Relaxed structures from a DFT study of these cases:
- an O vacancy with added NH near the interface of SiO2 on the polar faces of 4H-SiC (model 3)
- an O vacancy near the interface of SiO2 on the polar faces of 4H-SiC (model 3)

They can include metastable forms and reference structures, such as a clean host or a free molecule. Learned potentials proposed many of the starting structures, and made any amorphous part.

A periodic cell (C91H9NO61Si119, charge +2), relaxed in r2SCAN:
281
Lattice="11.0972 0 0 -0.4268 11.089 0 -0.2774 0.1456 26.3739" pbc="T T T"
C 4.131 4.497 0.594
C 3.281 7.486 0.577
C 0.039 0.043 0.728
C 8.034 0.782 0.655
C 5.035 1.523 0.679
C 1.972 2.161 0.716
C 10.137 3.001 0.712
C 7.139 3.758 0.664
C 1.166 5.209 0.726
C 6.317 6.704 0.743
C 5.514 9.642 0.663
C 9.305 5.957 0.775
C 0.338 8.164 0.769
C 8.512 8.976 0.795
C 2.423 10.418 0.806
Si 3.729 2.758 1.219
Si 9.763 1.256 1.261
Si 6.744 2.025 1.293
Si 0.721 3.497 1.328
Si 8.848 4.237 1.306
Si 5.856 4.979 1.291
Si 2.874 5.738 1.256
Si 8.031 7.197 1.323
Si 5.018 7.939 1.286
Si 4.202 10.883 1.268
Si -0.104 6.446 1.352
Si 2.027 8.646 1.361
Si 10.225 9.434 1.39
Si 7.175 10.181 1.354
Si 1.606 0.533 1.613
C 3.729 2.752 3.148
C 9.737 1.264 3.186
C 6.734 2.011 3.186
C 0.758 3.485 3.213
C 8.864 4.225 3.202
C 5.867 4.972 3.183
C 2.892 5.723 3.168
C -0.088 6.448 3.235
C 8.025 7.205 3.212
C 5.018 7.932 3.186
C 2.047 8.661 3.244
C 7.173 10.151 3.228
C 4.177 10.88 3.184
C 10.184 9.414 3.267
C 1.621 0.533 3.396
Si 6.308 0.289 3.837
Si 8.443 2.499 3.827
Si 5.445 3.248 3.808
Si 2.469 3.994 3.819
Si 7.582 5.466 3.827
Si 4.592 6.207 3.823
Si 6.73 8.421 3.838
Si 3.753 9.161 3.85
Si 3.354 1.04 3.871
Si 0.312 1.783 3.898
Si 10.569 4.727 3.851
Si 1.617 6.934 3.861
Si 9.729 7.684 3.867
Si 0.771 9.874 3.936
Si 8.883 10.641 3.862
C 6.313 0.281 5.732
C 8.447 2.498 5.727
C 5.452 3.243 5.709
C 2.473 3.987 5.724
C 10.583 4.725 5.744
C 7.588 5.462 5.725
C 4.596 6.203 5.721
C 6.733 8.412 5.734
C 3.75 9.162 5.747
C 3.342 1.033 5.757
C 0.331 1.774 5.776
C 1.62 6.939 5.754
C 9.729 7.679 5.757
C 0.771 9.888 5.806
C 8.88 10.632 5.755
Si 6.734 2.009 6.343
Si 5.877 4.97 6.344
Si 1.627 0.539 6.393
Si 9.724 1.268 6.377
Si 3.755 2.758 6.364
Si 0.771 3.499 6.379
Si 8.874 4.229 6.352
Si 2.9 5.707 6.368
Si -0.084 6.449 6.385
Si 8.02 7.184 6.365
Si 5.025 7.922 6.365
Si 2.053 8.656 6.404
Si 10.155 9.396 6.403
Si 7.168 10.132 6.364
Si 4.185 10.882 6.377
C 6.732 2.007 8.228
C 3.747 2.756 8.249
C 8.88 4.232 8.238
C 5.874 4.971 8.234
C 1.624 0.54 8.282
C 9.729 1.261 8.256
C 0.773 3.497 8.269
C 2.891 5.71 8.26
C -0.084 6.456 8.28
C 8.027 7.184 8.253
C 5.021 7.919 8.253
C 2.046 8.66 8.292
C 10.157 9.395 8.29
C 7.169 10.122 8.252
C 4.179 10.881 8.262
Si 7.166 3.739 8.838
Si 8.013 0.763 8.854
Si 5.022 1.524 8.877
Si 2.055 2.266 8.915
Si 10.159 2.99 8.868
Si 4.163 4.474 8.884
Si 1.193 5.221 8.912
Si 9.31 5.958 8.892
Si 6.319 6.7 8.868
Si 3.319 7.423 8.919
Si 0.343 8.174 8.945
Si 8.456 8.897 8.92
Si 5.457 9.64 8.883
Si 2.475 10.386 8.911
Si -0.509 11.117 8.904
C 8.006 0.752 10.73
C 7.165 3.745 10.713
C 6.325 6.707 10.744
C 5.016 1.528 10.777
C 2.057 2.274 10.825
C 10.154 2.974 10.754
C 4.148 4.479 10.775
C 1.182 5.226 10.815
C 9.324 5.958 10.796
C 3.308 7.421 10.825
C 8.467 8.886 10.837
C 5.453 9.637 10.768
C 2.476 10.393 10.802
C -0.501 11.109 10.802
C 0.349 8.182 10.866
Si 9.713 1.231 11.33
Si 6.737 2.016 11.301
Si 8.878 4.226 11.325
Si 5.866 4.988 11.307
Si 1.629 0.542 11.433
Si 0.75 3.495 11.414
Si 5.027 7.909 11.397
Si 7.16 10.114 11.393
Si 4.186 10.879 11.399
Si 3.77 2.776 11.479
Si 2.876 5.695 11.477
Si -0.074 6.456 11.489
Si 8.024 7.144 11.453
Si 2.062 8.687 11.49
Si 10.165 9.407 11.514
C 5.837 5.008 13.114
C 9.699 1.188 13.227
C 6.766 2.017 13.178
C 8.884 4.204 13.212
C 1.642 0.572 13.311
C 0.725 3.525 13.297
C 5.028 7.883 13.268
C 7.147 10.089 13.27
C 4.211 10.889 13.277
C 2.862 5.68 13.42
C -0.058 6.464 13.412
C 8.031 7.085 13.382
C 2.093 8.727 13.412
Si 8.481 2.473 13.533
C 3.818 2.783 13.457
C 10.173 9.429 13.476
Si 6.336 0.308 13.809
Si 3.38 1.024 13.935
Si 0.271 1.758 13.865
Si 5.645 3.353 13.926
Si 7.489 5.27 13.917
Si 4.608 6.156 13.884
Si 6.735 8.33 13.87
Si 10.525 4.736 13.951
Si 1.665 7.006 14.044
Si 9.722 7.662 14.041
Si 3.861 9.169 13.971
Si 8.794 10.605 13.991
Si 2.409 3.924 14.063
Si 0.82 9.985 14.075
C 6.866 4.037 15.309
O 6.454 0.549 15.413
N -0.072 2.014 15.464
O 4.752 5.979 15.505
H 9.698 7.654 15.521
O 6.683 8.217 15.492
O 3.424 0.844 15.552
O 10.131 4.816 15.55
O 4.238 9.188 15.591
O 8.47 10.686 15.614
H 7.626 3.317 15.666
O 2.093 3.692 15.683
O 1.862 7.285 15.654
O 1.003 10.259 15.71
H 6.438 4.442 16.214
Si 1.003 2.722 16.532
Si 5.534 8.754 16.513
Si 7.132 11.098 16.473
Si 2.376 0.193 16.606
Si 10.489 4.954 17.133
Si 4.59 6.088 17.113
Si 1.811 6.854 17.221
O 1.671 1.477 17.317
O 0.42 6.135 17.345
O 6.329 9.937 17.288
O 7.926 1.208 17.464
O 3.057 5.884 17.518
O 5.109 7.573 17.525
O 0.157 3.61 17.597
O 2.685 10.554 17.828
O 5.404 4.93 17.863
O 9.285 5.478 18.082
O 1.806 7.912 18.438
O 6.983 3.197 18.942
Si 7.583 1.698 18.952
Si 5.686 4.117 19.234
Si 2.555 10.545 19.447
Si 9.606 6.282 19.488
O 10.485 7.663 19.458
O 6.526 0.7 19.683
O 4.437 3.184 19.658
Si 0.881 8.248 19.744
O 8.974 1.674 19.781
O 3.813 9.627 19.926
O 1.13 9.857 19.874
O 3.044 0.951 20.08
O 8.162 6.691 20.059
O 5.992 5.196 20.394
O 10.424 5.186 20.379
O 5.844 7.856 20.509
Si 3.832 2.18 20.787
Si 6.751 6.557 20.82
Si 4.76 8.938 21.041
O 1.344 7.63 21.182
Si 6.276 0.601 21.297
Si 9.041 1.713 21.389
O 5.023 1.539 21.684
O 5.584 10.157 21.746
O 2.913 3.041 21.794
Si 10.35 4.503 21.839
O 9.401 3.2 21.864
O 10.124 0.673 21.984
O 7.603 1.228 21.988
O 2.789 5.7 22.102
O 3.8 8.142 22.064
Si 2.459 7.277 22.297
O 7.084 6.42 22.407
O 0.682 4.146 22.476
Si 2.284 4.258 22.636
O 9.636 5.582 22.788
O 8.741 9.636 23.241
Si 8.25 6.014 23.438
Si 9.501 11.058 23.412
O 2.012 7.588 23.87
O -0.122 11.011 24.093
O 2.693 4.202 24.227
O 8.672 7.283 24.334
Si 8.061 8.745 24.407
O 9.049 0.822 24.464
O 7.768 4.927 24.509
O 6.454 8.623 24.518
O 5.278 4.114 24.603
O 7.165 2.434 24.654
O 3.954 9.122 24.688
O 5.959 11.112 24.658
O 4.103 6.41 24.758
Si 3.179 7.728 25.03
Si 3.924 4.825 25.091
Si 7.604 0.99 25.167
Si 6.763 3.877 25.178
Si 5.387 9.679 25.171
Si 0.805 0.381 25.539
O 1.392 1.951 25.703
O 8.544 9.447 25.782
O 1.768 10.583 25.782
H 4.767 1.651 25.954
H 9.892 3.172 25.987
H 0.839 5.345 26.001
H 6.057 6.849 26.021
H 0.057 8.317 26.044
H 9.061 6.119 26.06

A periodic cell (C91H9NO61Si119, charge +2), relaxed in r2SCAN:
281
Lattice="11.0972 0 0 -0.4268 11.089 0 -0.2774 0.1456 26.3739" pbc="T T T"
C 4.123 4.493 0.623
C 3.283 7.474 0.591
C 0.047 0.041 0.74
C 8.039 0.781 0.662
C 5.033 1.513 0.7
C 1.967 2.173 0.749
C 10.136 3 0.72
C 7.124 3.745 0.686
C 1.162 5.209 0.745
C 5.514 9.639 0.671
C 9.303 5.952 0.779
C 6.319 6.697 0.758
C 0.34 8.157 0.786
C 8.518 8.972 0.812
C 2.42 10.397 0.836
Si 3.722 2.742 1.232
Si 9.78 1.25 1.259
Si 6.741 2.01 1.308
Si 0.733 3.485 1.325
Si 8.849 4.227 1.303
Si 5.852 4.971 1.307
Si 2.869 5.731 1.269
Si 8.038 7.19 1.328
Si 5.022 7.931 1.29
Si 4.194 10.871 1.274
Si -0.099 6.441 1.357
Si 2.036 8.644 1.365
Si 10.239 9.433 1.393
Si 7.182 10.174 1.353
Si 1.632 0.531 1.611
C 9.742 1.258 3.195
C 6.738 2 3.201
C 3.734 2.743 3.168
C 0.758 3.48 3.227
C 8.865 4.217 3.209
C 5.87 4.963 3.201
C 2.894 5.713 3.185
C -0.087 6.439 3.249
C 8.03 7.196 3.223
C 5.022 7.923 3.196
C 7.178 10.144 3.234
C 4.179 10.869 3.197
C 2.051 8.646 3.259
C 10.19 9.407 3.279
C 1.627 0.525 3.406
Si 6.313 0.277 3.836
Si 8.452 2.489 3.824
Si 5.449 3.235 3.812
Si 2.47 3.981 3.821
Si 10.576 4.715 3.848
Si 7.59 5.455 3.826
Si 4.595 6.197 3.825
Si 6.738 8.411 3.833
Si 3.755 9.148 3.849
Si 3.357 1.028 3.875
Si 0.324 1.774 3.894
Si 1.621 6.924 3.864
Si 9.739 7.676 3.866
Si 0.781 9.867 3.932
Si 8.894 10.634 3.858
C 6.318 0.269 5.738
C 8.455 2.486 5.736
C 5.46 3.229 5.723
C 2.478 3.973 5.738
C 7.597 5.448 5.735
C 4.604 6.189 5.732
C 6.742 8.401 5.739
C 3.348 1.02 5.771
C 0.34 1.763 5.786
C 10.589 4.712 5.757
C 1.628 6.923 5.767
C 9.738 7.669 5.769
C 3.758 9.145 5.754
C 0.782 9.877 5.814
C 8.889 10.624 5.763
Si 6.743 1.995 6.338
Si 8.882 4.214 6.349
Si 5.885 4.955 6.337
Si 7.175 10.124 6.35
Si 1.632 0.528 6.391
Si 9.734 1.261 6.372
Si 3.76 2.747 6.361
Si 0.774 3.487 6.379
Si 2.905 5.692 6.367
Si -0.078 6.437 6.377
Si 8.028 7.172 6.354
Si 5.035 7.909 6.356
Si 2.059 8.642 6.397
Si 10.167 9.39 6.394
Si 4.19 10.865 6.368
C 6.746 1.986 8.237
C 5.889 4.95 8.241
C 7.179 10.112 8.247
C 1.633 0.525 8.302
C 9.744 1.255 8.267
C 3.759 2.74 8.259
C 0.782 3.481 8.293
C 8.893 4.212 8.252
C 2.906 5.688 8.275
C -0.069 6.438 8.284
C 8.039 7.168 8.258
C 5.036 7.9 8.257
C 2.055 8.64 8.299
C 10.176 9.389 8.298
C 4.186 10.855 8.261
Si 8.038 0.748 8.846
Si 7.177 3.717 8.833
Si 5.029 1.496 8.857
Si 2.067 2.252 8.915
Si 10.168 2.975 8.882
Si 4.183 4.456 8.88
Si 1.202 5.208 8.911
Si 9.326 5.938 8.875
Si 6.327 6.676 8.852
Si 3.332 7.407 8.904
Si 0.352 8.153 8.938
Si 8.47 8.893 8.879
Si 5.47 9.623 8.868
Si 2.482 10.365 8.902
Si -0.505 11.117 8.912
C 8.041 0.729 10.73
C 5.026 1.481 10.747
C 7.181 3.709 10.72
C 10.167 2.965 10.809
C 4.181 4.451 10.802
C 1.2 5.209 10.831
C 9.338 5.934 10.79
C 6.341 6.672 10.752
C 3.329 7.397 10.816
C 8.49 8.895 10.791
C 5.473 9.61 10.766
C 2.482 10.358 10.812
C -0.505 11.123 10.841
C 2.076 2.258 10.852
C 0.355 8.15 10.882
Si 6.751 1.959 11.267
Si 8.885 4.204 11.333
Si 5.9 4.94 11.31
Si 8.058 7.174 11.336
Si 1.647 0.513 11.417
Si 9.698 1.244 11.418
Si 0.768 3.497 11.423
Si 5.042 7.885 11.38
Si 7.183 10.102 11.365
Si 4.197 10.841 11.385
Si 3.813 2.725 11.453
Si 2.904 5.679 11.457
Si -0.068 6.417 11.499
Si 2.076 8.642 11.478
Si 10.18 9.4 11.481
C 6.763 1.905 13.071
C 8.817 4.224 13.229
C 5.897 4.941 13.216
C 7.183 10.074 13.246
C 1.671 0.475 13.341
C 1 3.315 13.298
C 8.075 7.186 13.277
C 5.054 7.847 13.26
C 4.217 10.82 13.278
C 9.658 1.263 13.411
C 3.925 2.712 13.437
C 2.917 5.658 13.394
C 2.107 8.639 13.409
C 10.186 9.429 13.428
Si 7.568 5.483 13.521
C -0.063 6.392 13.472
Si 0.331 1.685 13.676
Si 6.351 0.251 13.77
Si 6.743 8.354 13.831
Si 3.424 0.967 13.932
Si 8.258 2.553 13.922
Si 5.725 3.183 13.906
Si 4.641 6.135 13.898
Si 2.636 3.906 13.995
Si 9.754 7.704 14.012
Si 3.868 9.108 13.978
Si 0.834 9.88 14.027
Si 8.811 10.599 14.008
Si 1.685 6.934 14.065
Si 10.229 4.857 14.213
N 0.079 3.436 14.568
C 7.042 3.18 15.336
O 6.461 0.38 15.391
O 6.714 8.162 15.448
O 4.749 5.89 15.504
H 9.643 7.768 15.481
O 3.393 0.801 15.559
O 4.246 9.089 15.606
O 8.502 10.612 15.641
O 2.341 3.793 15.652
O 9.595 5.247 15.682
O 1.856 7.211 15.677
O 0.967 10.115 15.666
H 7.282 4.139 15.81
H 6.809 2.494 16.137
Si 0.92 3.121 16.107
O 1.053 1.526 16.341
Si 2.136 0.267 16.432
Si 5.565 8.653 16.5
Si 7.138 10.987 16.48
Si 4.592 5.996 17.111
O -0.102 3.666 17.222
Si 10.262 5.137 17.163
Si 1.791 6.852 17.265
O 6.352 9.823 17.301
O 0.398 6.104 17.378
O 7.894 1.107 17.471
O 5.176 7.461 17.508
O 3.054 5.901 17.575
O 5.39 4.785 17.777
O 2.23 10.992 17.886
O 9.178 5.595 18.237
O 1.751 7.957 18.442
O 7.013 3.16 18.931
Si 7.569 1.642 18.952
Si 5.713 4.091 19.205
O 10.436 7.763 19.456
Si 2.418 10.692 19.48
Si 9.546 6.411 19.622
O 6.461 0.712 19.683
O 4.457 3.2 19.697
O 8.971 1.567 19.751
Si 0.839 8.298 19.777
O 3.731 9.754 19.786
O 1.069 9.9 19.94
O 2.962 1.047 20.197
O 8.13 6.876 20.198
O 6.033 5.251 20.274
O 10.403 5.305 20.448
O 5.706 7.887 20.461
Si 6.663 6.633 20.83
Si 3.821 2.256 20.864
Si 4.642 9.02 20.946
O 1.247 7.635 21.201
Si 6.241 0.634 21.305
Si 9.054 1.66 21.362
O 5.02 1.598 21.728
O 9.447 3.161 21.741
O 5.487 10.191 21.694
O 2.901 3.136 21.838
Si 10.299 4.515 21.86
O 10.13 0.64 21.982
O 7.6 1.222 21.96
O 3.655 8.272 21.968
O 2.762 5.763 22.111
Si 2.394 7.332 22.311
O 6.923 6.439 22.42
O 0.639 4.229 22.509
Si 2.242 4.338 22.684
O 9.447 5.482 22.795
O 8.752 9.638 23.247
Si 8.102 6.025 23.448
Si 9.515 11.055 23.434
O 2.005 7.614 23.89
O -0.111 11.025 24.101
O 2.627 4.267 24.266
O 8.643 7.285 24.28
Si 8.065 8.756 24.416
O 9.038 0.826 24.453
O 6.459 8.646 24.52
O 5.195 4.019 24.636
O 7.591 5.006 24.557
O 7.195 2.457 24.651
O 3.968 9.107 24.681
O 5.95 11.129 24.663
O 4.1 6.401 24.762
Si 3.893 4.824 25.132
Si 3.183 7.727 25.057
Si 7.603 1.002 25.178
Si 6.696 3.857 25.212
Si 5.386 9.69 25.185
Si 0.837 0.382 25.554
O 1.381 1.955 25.703
O 8.567 9.429 25.79
O 1.755 10.531 25.785
H 4.761 1.642 25.975
H 9.896 3.167 25.995
H 0.838 5.349 26.019
H 6.06 6.836 26.037
H 9.065 6.116 26.063
H 0.065 8.313 26.062

A periodic cell (C91H9NO61Si119, charge -1, net moment 1 μB), relaxed in r2SCAN:
281
Lattice="11.0972 0 0 -0.4268 11.089 0 -0.2774 0.1456 26.3739" pbc="T T T"
C 4.114 4.499 0.591
C 3.268 7.487 0.571
C 0.033 0.054 0.733
C 8.027 0.793 0.657
C 5.022 1.527 0.683
C 1.952 2.186 0.738
C 10.122 3.014 0.713
C 7.126 3.767 0.661
C 1.147 5.223 0.728
C 6.306 6.711 0.744
C 5.505 9.649 0.661
C 9.29 5.969 0.776
C 0.327 8.174 0.775
C 8.504 8.987 0.804
C 2.41 10.411 0.827
Si 3.709 2.754 1.222
Si 9.766 1.265 1.262
Si 6.73 2.03 1.296
Si 0.719 3.499 1.322
Si 8.84 4.244 1.307
Si 5.841 4.984 1.292
Si 2.858 5.742 1.251
Si 8.022 7.206 1.328
Si 5.006 7.944 1.286
Si 4.184 10.886 1.27
Si -0.112 6.457 1.353
Si 2.023 8.658 1.359
Si 10.223 9.447 1.393
Si 7.169 10.187 1.357
Si 1.619 0.545 1.607
C 3.715 2.76 3.149
C 9.722 1.275 3.185
C 6.719 2.021 3.184
C 0.739 3.497 3.213
C 8.845 4.236 3.199
C 5.851 4.979 3.18
C 2.877 5.729 3.162
C -0.105 6.458 3.235
C 8.008 7.216 3.213
C 5.002 7.94 3.183
C 2.033 8.663 3.245
C 7.158 10.162 3.227
C 4.162 10.886 3.184
C 10.169 9.424 3.268
C 1.607 0.541 3.395
Si 6.294 0.297 3.839
Si 8.431 2.508 3.826
Si 5.429 3.255 3.81
Si 2.451 3.999 3.816
Si 10.556 4.735 3.848
Si 7.568 5.474 3.827
Si 4.576 6.214 3.822
Si 6.716 8.431 3.839
Si 3.337 1.046 3.875
Si 0.303 1.791 3.894
Si 1.603 6.941 3.86
Si 9.717 7.694 3.868
Si 3.736 9.166 3.851
Si 0.76 9.882 3.932
Si 8.872 10.65 3.862
C 6.294 0.291 5.731
C 8.428 2.509 5.721
C 5.435 3.253 5.707
C 2.455 3.995 5.718
C 10.561 4.736 5.738
C 7.569 5.472 5.721
C 4.58 6.212 5.718
C 1.604 6.944 5.75
C 6.713 8.424 5.731
C 3.734 9.168 5.745
C 3.322 1.04 5.758
C 0.31 1.782 5.769
C 9.709 7.689 5.756
C 0.752 9.892 5.801
C 8.86 10.642 5.751
Si 6.716 2.02 6.347
Si 5.859 4.979 6.348
Si 1.601 0.544 6.392
Si 9.702 1.279 6.377
Si 3.735 2.769 6.365
Si 0.747 3.51 6.371
Si 8.853 4.239 6.352
Si 2.881 5.715 6.37
Si -0.104 6.46 6.381
Si 7.997 7.195 6.366
Si 5.008 7.929 6.37
Si 2.034 8.663 6.403
Si 10.134 9.408 6.405
Si 7.149 10.145 6.368
Si 4.165 10.89 6.379
C 9.701 1.272 8.247
C 6.712 2.017 8.225
C 3.726 2.765 8.245
C 0.749 3.51 8.248
C 8.859 4.243 8.23
C 5.857 4.976 8.232
C 8.001 7.196 8.248
C 1.593 0.54 8.273
C 2.879 5.716 8.256
C -0.097 6.469 8.266
C 5.005 7.922 8.258
C 2.029 8.666 8.286
C 10.133 9.409 8.289
C 7.148 10.135 8.252
C 4.157 10.885 8.256
Si 7.147 3.746 8.85
Si 7.99 0.779 8.87
Si 5.002 1.529 8.877
Si 2.018 2.27 8.893
Si 10.136 2.997 8.865
Si 4.15 4.484 8.894
Si 1.174 5.231 8.905
Si 9.293 5.975 8.879
Si 6.299 6.697 8.884
Si 3.299 7.43 8.924
Si 0.322 8.191 8.941
Si 8.433 8.909 8.923
Si 5.437 9.647 8.887
Si 2.449 10.395 8.911
Si 10.549 11.137 8.921
C 7.973 0.769 10.738
C 10.136 2.984 10.73
C 7.159 3.748 10.717
C 4.992 1.529 10.759
C 2.005 2.268 10.77
C 4.146 4.48 10.787
C 1.171 5.234 10.795
C 9.315 5.982 10.756
C 6.307 6.69 10.768
C 3.291 7.425 10.829
C 8.441 8.897 10.834
C 5.433 9.636 10.766
C 2.445 10.4 10.798
C 10.534 11.141 10.818
C 0.33 8.209 10.854
Si 6.711 2.03 11.343
Si 8.89 4.243 11.31
Si 1.578 0.548 11.43
Si 9.649 1.285 11.419
Si 3.702 2.755 11.412
Si 0.725 3.502 11.401
Si 5.876 4.956 11.368
Si 8.019 7.147 11.448
Si 5.014 7.907 11.402
Si 7.14 10.134 11.397
Si 4.162 10.882 11.392
Si 2.865 5.691 11.48
Si -0.085 6.477 11.456
Si 2.043 8.694 11.495
Si 10.139 9.434 11.517
C 8.943 4.262 13.119
C 6.698 2.041 13.187
C 5.87 4.93 13.221
C 1.568 0.567 13.291
C 9.578 1.292 13.299
C 3.657 2.736 13.303
C 0.695 3.511 13.256
C 5.026 7.87 13.272
C 7.125 10.109 13.267
C 4.181 10.88 13.27
C 2.868 5.664 13.432
C -0.052 6.498 13.361
C 8.025 7.096 13.371
C 2.079 8.719 13.43
C 10.143 9.459 13.475
Si 6.308 0.335 13.798
Si 5.382 3.217 13.827
Si 3.299 1.003 13.871
Si 0.188 1.792 13.91
Si 8.341 2.675 13.894
Si 10.559 4.762 13.886
Si 7.592 5.236 13.926
Si 4.63 6.129 13.889
Si 6.74 8.346 13.852
Si 2.341 3.892 14.026
Si 1.658 6.991 14.034
Si 9.72 7.682 14.01
Si 3.852 9.159 13.971
Si 8.774 10.677 13.995
Si 0.795 10.001 14.075
C 7.709 3.86 15.348
O 6.416 0.516 15.417
O 3.408 0.868 15.494
N -0.072 1.843 15.513
O 10.401 4.955 15.526
O 4.841 5.992 15.502
H 9.714 7.651 15.492
O 6.706 8.248 15.479
O 4.233 9.139 15.606
O 8.437 10.653 15.627
O 2.068 3.643 15.652
O 1.797 7.179 15.676
O 1.047 10.233 15.717
H 6.795 3.587 15.88
H 8.465 4.041 16.098
Si 0.961 2.627 16.493
Si 5.557 8.747 16.506
Si 7.11 11.09 16.457
Si 2.392 0.222 16.578
Si 10.617 4.937 17.126
Si 4.725 6.062 17.095
Si 1.907 6.804 17.246
O 6.316 9.94 17.306
O 1.766 1.5 17.364
O 7.895 1.208 17.451
O 3.2 5.897 17.543
O 5.231 7.545 17.539
O 0.112 3.518 17.583
O 0.618 5.98 17.61
O 5.549 4.87 17.787
O 2.761 10.575 17.783
O 9.371 5.537 18.008
O 1.894 7.939 18.407
Si 7.621 1.675 18.945
O 7.088 3.198 19.029
Si 5.776 4.126 19.197
Si 9.669 6.331 19.414
O 10.544 7.719 19.417
Si 2.62 10.577 19.389
O 4.518 3.21 19.64
O 6.538 0.707 19.688
Si 0.952 8.28 19.694
O 9.02 1.577 19.761
O 1.194 9.889 19.831
O 3.864 9.652 19.905
O 8.215 6.745 19.981
O 3.118 0.971 20.057
O 6.032 5.258 20.323
O 10.439 5.25 20.367
O 5.913 7.914 20.498
Si 3.888 2.212 20.756
Si 6.816 6.601 20.757
Si 4.802 8.968 21.024
O 1.393 7.667 21.146
Si 6.301 0.629 21.3
Si 9.08 1.697 21.361
O 5.061 1.582 21.689
O 2.953 3.074 21.75
O 9.443 3.202 21.772
Si 10.372 4.517 21.798
O 5.598 10.189 21.758
O 10.151 0.675 22.001
O 7.637 1.25 21.978
O 3.847 8.149 22.035
O 2.813 5.722 22.076
O 7.149 6.43 22.341
Si 2.494 7.303 22.272
O 0.712 4.155 22.415
Si 2.31 4.277 22.603
O 9.656 5.535 22.811
O 8.739 9.649 23.242
Si 8.264 6.013 23.421
Si 9.506 11.067 23.432
O 2.033 7.61 23.837
O -0.124 11.013 24.106
O 2.695 4.213 24.195
O 8.686 7.292 24.3
Si 8.064 8.75 24.408
O 9.04 0.838 24.461
O 7.725 4.95 24.486
O 6.457 8.625 24.51
O 7.164 2.446 24.65
O 5.261 4.109 24.601
O 4.09 6.41 24.749
O 3.967 9.119 24.675
O 5.965 11.114 24.655
Si 3.175 7.737 25.034
Si 3.911 4.827 25.097
Si 7.599 1.002 25.179
Si 6.748 3.885 25.183
Si 5.391 9.683 25.18
Si 0.82 0.391 25.553
O 1.36 1.966 25.689
O 8.541 9.448 25.779
O 1.745 10.548 25.775
H 4.752 1.655 25.958
H 9.879 3.182 25.988
H 0.816 5.362 26.003
H 6.048 6.856 26.023
H 9.048 6.129 26.061
H 0.048 8.331 26.051
